Calculations on rutile TiO2 with 1 Pb for Ti and 1 O vacancy in 8 formula units (lowest arrangement found, stress-free, space group Cm, the ideal rutile cell's axes a ≤ b) with r2SCAN+rVV10 (remark: not checked against measurements; the rutile cell is partly reconstructed; undoped rutile TiO2 comes out much too soft; includes local shifts around the defects) yield an average polar displacement of Ti along a of 0.000 Å, an average polar displacement of Ti along b of 0.000 Å and an average polar displacement of Ti along c of 0.097 Å.
With LDA, we obtain for rutile TiO2 with 1 Zn for Ti and 1 W for Ti in 8 formula units (lowest arrangement found, stress-free, space group Cm, the ideal rutile cell's axes a ≤ b) (remark: not checked against measurements; functionals give different space groups; undoped rutile TiO2 comes out much too soft; includes local shifts around the defects) an average polar displacement of Ti along a of 0.003 Å, an average polar displacement of Ti along b of 0.003 Å and an average polar displacement of Ti along c of 0.056 Å.
With LDA, we obtain for TiO2 in the rutile structure with Sn occupying 1 of the Ti sites in 8 formula units ((110) film coherently strained to IrO2, space group P1, ideal rutile axes with a ≤ b) (remark: not checked against measurements; undoped rutile TiO2 comes out much too soft; includes local shifts around the defects) an average polar displacement of Ti along a of 0.023 Å, an average polar displacement of Ti along b of 0.004 Å and an average polar displacement of Ti along c of 0.075 Å.
With LDA, we obtain for anatase TiO2 co-doped with 1 Er substituting for Ti and 1 interstitial H per 8 formula units (minimum-energy configuration among those examined, symmetry P1, at zero applied stress, ideal anatase axes ordered a ≤ b) (remark: not checked against measurements; functionals disagree on whether it's polar; includes local shifts around the defects) an average polar displacement of Ti along a of 0.015 Å, an average polar displacement of Ti along b of 0.034 Å and an average polar displacement of Ti along c of 0.039 Å.
With GGA-PBEsol, we obtain for a rutile (100) TiO2/SiO2 SL (2 and 2 cation planes in turn, stress-free, space group Pmn21, the ideal rutile cell's axes) (remark: not checked against measurements; undoped rutile TiO2 comes out much too soft) an average polar displacement of Ti along a of 0.000 Å, an average polar displacement of Ti along b of 0.039 Å, an average polar displacement of Ti along c of 0.000 Å and an ionic contribution to the polarization based on formal charges of 6.5 μC/cm2.
Calculations on a rutile TiO2 supercell (8 formula units) with 2 V substituting for Ti and 2 N for O (most stable ordering identified (P1), optimized at zero stress, undistorted rutile axes labeled so that a ≤ b) with GGA-PBEsol (remark: not checked against measurements; undoped rutile TiO2 comes out much too soft; includes local shifts around the defects) yield an average polar displacement of Ti along a of 0.003 Å, an average polar displacement of Ti along b of 0.014 Å and an average polar displacement of Ti along c of 0.158 Å.
With LDA, we obtain for rutile TiO2 with 2 Al for Ti and 1 O vacancy in 16 formula units (lowest arrangement found, (101) film clamped to the lattice of RuO2, space group P1, the ideal rutile cell's axes) (remark: not checked against measurements; the rutile cell can't hold a distortion that may lower it; for one orientation of the dopants; undoped rutile TiO2 comes out much too soft; includes local shifts around the defects) an average polar displacement of Ti along a of 0.034 Å, an average polar displacement of Ti along b of 0.032 Å and an average polar displacement of Ti along c of 0.000 Å.